Calculations on Al7Ti [Fm-3m] with SevenNet-l3i5 (machine-learned potential) yield a polycrystalline longitudinal sound velocity of 6.589 km s⁻¹, a speed of sound (shear waves, polycrystal) of 3.035 km s⁻¹ and an elastic Debye temperature θD of 402.8 K.
Calculations on SnMg6SiNF [F-43m] with PET-MAD-S 1.6 (machine-learned potential) yield a polycrystalline longitudinal sound velocity of 6.221 km s⁻¹, a speed of sound (shear waves, polycrystal) of 3.615 km s⁻¹ and an elastic Debye temperature θD of 471.6 K.